tetragonal IrRhGe₄(110) slab (I4₁/amd), film 6.2 angstroms in thickness
functional: r²SCAN
WF: 4.6 eV

trigonal Mg₃Y₃PtCuZn (P3), neutral platinum antisite on the magnesium site, calculated in a cell of 27 atoms
functional: WC
mean density of states in a window of roughly ±0.4 eV centred on E_F: 0.760 states/eV per atom